DFT results

- Ta3Pd [Cmmm], (100) surface, 3.4 Å film: HSE12s calculated band gap 0.0 eV
- silver ruthenium bromide (Ag2RuBr6), neutral Vac_{Ru} center in a sheet, supercell size: 36 atoms, reference: pure elements: PET-OMat-S (machine-learned potential) formation energy 2.1 eV